First-principles data

gas-phase dissociative electron attachment e⁻ + PdCp(OH) → Pd(OH)⁻ + Cp by r2SCAN-D4//ωB97X-D3(BJ) (remark: not checked against measurements; a ground state's spin is unsure) → thermochemical threshold energy at 0 K 1.15 eV
P(SiH3)2⁻ + SiH3 channel of dissociative attachment to P(SiH3)3 in the gas phase by CCSD(T)//ωB97X-D3(BJ) (remark: not checked against measurements) → thermochemical threshold energy at 0 K 0.76 eV
gas-phase EI fragmentation YI2(OH) + e⁻ → [YI(OH)]⁺ + I + 2e⁻ by ωB97M-V//ωB97X-D3(BJ) (remark: not checked against measurements) → thermochemical threshold energy at 0 K 9.93 eV
gas-phase dissociative electron attachment e⁻ + RhCp(NCMe) → RhCp⁻ + MeCN, NCMe: acetonitrile by ωB97M-V//ωB97X-D3(BJ) (remark: not checked against measurements) → thermochemical threshold energy at 0 K 0.47 eV
gas-phase reaction e + SeOBr2 → SeOBr + Br⁺ + 2e by r2SCAN-D4//ωB97X-D3(BJ) (remark: not checked against measurements) → thermochemical threshold energy at 0 K 13.61 eV
gas-phase reaction e + AsH2(SH) → AsH(SH) + H⁺ + 2e by B2GP-PLYP-D3(BJ)//ωB97X-D3(BJ) (remark: not checked against measurements) → thermochemical threshold energy at 0 K 16.36 eV
Cl⁻ production by DEA to gas-phase MoO2FCl with MoO2F as the neutral fragment by B2GP-PLYP-D3(BJ)//ωB97X-D3(BJ) (remark: not checked against measurements) → thermochemical threshold energy at 0 K 0.88 eV
the gas-phase dissociative electron attachment e⁻ + HNEtMe → CH3NHCHCH3⁻ + H, parent molecule: ethylmethylamine by CCSD(T)//ωB97X-D3(BJ) (remark: not checked against measurements) → thermochemical threshold energy at 0 K 4.24 eV